Computed values

| Formula | Space group | System | Functional | Remark | Result |
|---|---|---|---|---|---|
| ordered ZnSiP₀.₅As₁.₅ | No. 5 | biaxially strained by +3% in the (001) plane | DFT-PBEsol | - | E_strain 16.61 meV/atom; average in-plane stress (tensile positive) 4.158 GPa |
| ordered ScIn₀.₅Ga₀.₅O₃ | No. 164 | uniaxial ε_[0001] = -3%, ε⊥ = 0 | DFT-PBEsol | - | E_strain 9.786 meV/atom; uniaxial stress (tension positive) -8.502 GPa |
| CsAuF₆ | No. 148 | biaxially strained by -3% in the (101̄0) plane, cell otherwise fixed | SevenNet-l3i5 (machine-learned potential) | - | E_strain 3.725 meV/atom; average in-plane stress (tensile positive) -1.094 GPa |
| cubic BP | - | -1% uniaxial deformation along [110] | DFT-r2SCAN | - | E_strain 1.556 meV/atom; uniaxial stress (tension positive) -4.148 GPa |
| WZ InP | - | +1.5% uniaxial deformation along [11̄00] | WC | - | E_strain 1.520 meV/atom; uniaxial stress (tension positive) 1.329 GPa |
| tetragonal BaO₂ | No. 139 | +1.5% uniaxial deformation along [110] | DFT (LDA) | - | E_strain 1.863 meV/atom; uniaxial stress (tension positive) 2.517 GPa |
| NaZn₂GaO₄ | No. 121 | biaxially strained by +2% in the (110) plane, cell otherwise fixed | DFT (LDA) | - | E_strain 7.804 meV/atom; average in-plane stress (tensile positive) 5.105 GPa |
| Sr₂CaGaN₃ | No. 123 | shear strain of +5.4% between the [110] and [001] directions | rev-vdW-DF2 | - | E_strain 5.651 meV/atom; τ 1.786 GPa |
| 4H-ZnS | - | +2.4% uniaxial deformation along [112̄0] | vdW-DF3-opt2 | - | E_strain 2.661 meV/atom; uniaxial stress (tension positive) 2.071 GPa |
| HfTaPt10 | C2/m | -2% biaxial strain in the (001) plane | DFT-HSE06 | doubtful | E_strain 10.77 meV/atom |
| wurtzite AlN | P63mc | -3.6% biaxial strain in the (10-10) plane, other dimensions held | DFT-PBEsol | - | E_strain 43.16 meV/atom; average in-plane stress (tensile positive) -19.41 GPa |
| B₄PAs₂Sb | No. 25 | biaxially strained by -0.5% in the (100) plane | GFN1-xTB (tight binding) | - | E_strain 0.763 meV/atom; average in-plane stress (tensile positive) -1.821 GPa |